Compound; Space group; System; Method; Calculated minimum direct band gap [eV]
MgHg3SeTe2S; Pm; at the lattice parameters of MgCd3SeTe2S; HISS; 0.395
ScGaAl2N4; Cmmm; -0.75% uniaxial strain along [100]; B1WC; 3.522